DFT results

formula, space group, method, P-wave velocity [km/s], transverse acoustic velocity [km/s], TD [K], experiment
KTaO3, Pm-3m, vdW-DF2, 7.11, 4.21, 579, "Debye temperature = 594 K (cubic perovskite, from elastic constants, low-temperature limit)"